Simulation summary

formula & system & theory & remark & result \\
\hline
amorphous InGaZnO$_{4}$ & Zn atom (bonded to 4 O; 3.34 Å from the defect) at an O vacancy holding one H (charge +1; as H on metal; the missing O was bonded to 2 In, 1 Ga and 1 Zn; nearest metals Ga at 2.0 Å, In at 2.3 Å, Zn at 2.3 Å, In at 2.4 Å and Zn at 3.3 Å) & DFT (r2SCAN) & such values missed their lab check; a learned potential made the glass & electric quadrupole interaction constant C_Q(⁶⁷Zn) -23.7 MHz; EFG asymmetry parameter η 0.74 \\
amorphous SiO$_{2}$ surface with an OH density of 4.1 nm⁻² & reaction O-H* + CCTBA → O-Co2(CO)6(C6H10·H)* (CCTBA = dicobalt hexacarbonyl tert-butylacetylene), supercell area of 1.45 nm² & r2SCAN+rVV10 & not checked against measurements; one patch of a glass that a learned potential made; the reference surface relaxed to a lower form; the slab has a lower form & reaction energy before product desorption, relative to the separated reactants -0.41 eV \\